Computed values

Within hybrid DFT (HSE06), diffusion of interstitial oxygen in wurtzite GaN (P63mc) (path: the lowest for long-range travel within one plane, charge 0) (remark: a rival form or path lies close; not checked against measurements) is found to have a migration volume (positive if pressure raises the barrier) of -0.3 Å³, a slope of the migration barrier with tensile biaxial strain in the (001) plane of -127 meV/%, a slope of the migration barrier with tensile strain under uniaxial stress along [100] (minimum over orientations) of -56 meV/% and a slope of the migration barrier with tensile strain under uniaxial stress along [100] (maximum over orientations) of -18 meV/%.
Within hybrid DFT (HSE06), diffusion of lanthanum-site hafnium via lanthanum vacancies in hexagonal La2O3 (P-3m1) (path: the lowest for long-range travel within one plane, charge -2) (remark: a rival form or path lies close; not checked against measurements) is found to have a migration volume (positive if pressure raises the barrier) of 16.8 Å³, a slope of the migration barrier with tensile biaxial strain in the (001) plane of -203 meV/%, a slope of the migration barrier with tensile strain under uniaxial stress along [100] (minimum over orientations) of -151 meV/% and a slope of the migration barrier with tensile strain under uniaxial stress along [100] (maximum over orientations) of 162 meV/%.